Simulation summary

1. Ti6Pb2O (P-3m1, no. 164), substitutional Mn on the Pb site, substituted fraction x = 1/6: DFT (PBEsol) unit cell dimension a 5.886 Å, cell parameter along the c axis 4.745 Å, ⟨dNN⟩ (dopant site, 12-fold coordination) 2.854 Å, volumetric strain based on volume per atom -1.966 %